Q: What does PBEsol give for AuCu3-type In₃Sc (#221) (-3.6% uniaxial strain along [111], other dimensions held)?
A: The lowest optical phonon at the zone centre (negative if imaginary) is 93.89 cm⁻¹.